First-principles data

DFT-r2SCAN predicts that a neutral Ca-on-Ba antisite defect in Ba<sub>2</sub>Sr<sub>2</sub>Ca<sub>3</sub> in R-3m (28-site supercell) (remark: doubtful: the result may have an error that comes from the set-up or the analysis) has a mean outward relaxation of the nearest neighbours around the defect of -0.049 Å.
DFT (LDA) predicts that a (10-10)-oriented surface of YCuIn in P-62m (slab thickness = 6.4 Å) has a work function of 3.5 eV.
DFT-r2SCAN gives neutral interstitial Cu in CaCu<sub>2</sub>Al in R-3m (32-site supercell) an electronic DOS in a window of about ±0.4 eV centered on the Fermi energy of 0.406 states/eV per atom.
WC gives a (010) film of ScZrZn3 (about 13 Å thick (on the ordered crystal's own axes), with Er for the outermost Sc) an electronic DOS in a window of about ±0.2 eV centered on the Fermi energy of 3.997 states/eV per atom, a spin polarization around the Fermi energy of -80.20 % and a maximum local spin moment of 2.348 μ_B.
HSE12s gives the (10-10) surface of YSc2Al6 in P6/mmm (6.7 Å film) a calculated energy gap of 0.0 eV.
TM gives a (10-10)-oriented surface of ZrNb<sub>2</sub>CN<sub>2</sub> in P-3m1 (slab thickness = 8.2 Å) a work function of 4.1 eV.
PBEsol+SOC predicts that a (0001) film of Fe2Co3 (about 10 Å thick ({111} on the underlying cubic axes), with Mn for the outermost Fe) (remark: doubtful) has an electronic DOS in a window of about ±0.2 eV centered on the Fermi energy of 1.663 states/eV per atom, a maximum local spin moment of 1.377 μ_B and a maximum absolute site-resolved orbital moment m<sub>orb</sub> of 0.067 μ_B.
DFT-r2SCAN gives a (010)-oriented surface of Y<sub>2</sub>IrGe in P2<sub>1</sub>/m (slab thickness = 8.2 Å) a work function of 3.6 eV.
DFT-HSE06 gives a (11-20)-oriented surface of In<sub>3</sub>Al<sub>2</sub>Sb<sub>5</sub> in R3m (slab thickness = 9.0 Å) an average distance from each atom to its closest neighbor of 2.724 Å, a film thickness (nucleus to nucleus) of 7.652 Å and a separation of the closest pair of atoms of 2.650 Å.
r2SCAN+SOC predicts that Hg replacing Ga (site 1 of 3) in Sr<sub>2</sub>Au<sub>3</sub>CuGa<sub>4</sub> in C222 (substitution level 1/12) (remark: doubtful: it includes the strain energy of another functional's geometry) has a ΔE<sub>sub</sub> of 0.4 eV.
DFT-PBEsol gives a neutral Zr-on-Ti antisite in ZrTi3C2 in P-3m1 (36-atom cell) an electronic DOS in a window of about ±0.4 eV centered on the Fermi energy of 0.851 states/eV per atom.
DFT-HSE06 predicts that Ti<sub>4</sub>CoAl<sub>3</sub> in Cm has an electronic DOS in a window of about ±0.2 eV centered on the Fermi energy of 0.534 states/eV per atom.
PET-OMAD-S (machine-learned potential) predicts that a neutral P vacancy in YRh5SnP2 in P4/mmm (36-atom cell, from the pure elements) has a formation energy of 3.5 eV.
mBEEF gives a (111)-oriented surface of Ti<sub>3</sub>Te in Pm-3m (slab thickness = 9.4 Å) an electronic DOS in a window of about ±0.2 eV centered on the Fermi energy of 1.115 states/eV per atom.
HISS gives Se replacing S in MgSc<sub>3</sub>S in Pm-3m (25% Se doping) an electronic DOS in a window of about ±0.4 eV centered on the Fermi energy of 0.544 states/eV per atom.
BEEF-vdW predicts that a (010)-oriented surface of NiB in Pnma (slab thickness = 8.9 Å) has a work function of 5.6 eV.
BEEF-vdW gives a (11-20)-oriented surface of CaIrGaAl in R3m (slab thickness = 12.8 Å) a work function of 4.2 eV.
PBEsol+D3 gives Bi substituting for Te (site 2 of 6) in CsSiTe3 in Cc (1 in 24) (remark: doubtful) a calculated maximum gap around the Fermi energy of 0.620 eV.
DFT-HSE06 gives CoPtNi3 in R3m (remark: doubtful: it includes the strain energy of another functional's geometry) an E<sub>form</sub> of -0.1 eV/atom.
DFT-PBEsol predicts that a (001)-oriented surface of CoPSe in Pbca (slab thickness = 5.5 Å) has a surface energy per unit area of 0.7 J/m^2.
mBEEF predicts that Ce substituting for La in SrLaIr in P3m1 (1 in 9) (remark: doubtful: it includes the strain energy of another functional's geometry) has a ΔE<sub>sub</sub> of 0.3 eV.
DFT (LDA) predicts that a (010)-oriented surface of CaAs<sub>2</sub> in Pnma (slab thickness = 9.4 Å) has an electron affinity χ of 3.4 eV.
r2SCAN+rVV10 predicts that K<sub>2</sub>AuI<sub>3</sub>Br<sub>2</sub> in P-1 (remark: doubtful) has a harmonic average of the effective mass of holes over crystal directions of 0.150 m_e.
DFT-r2SCAN predicts that Hf substituting for Zr (site 1 of 2) in ZrCo3B2 in R-3m (1 in 6) has an electronic DOS in a window of about ±0.4 eV centered on the Fermi energy of 0.488 states/eV per atom.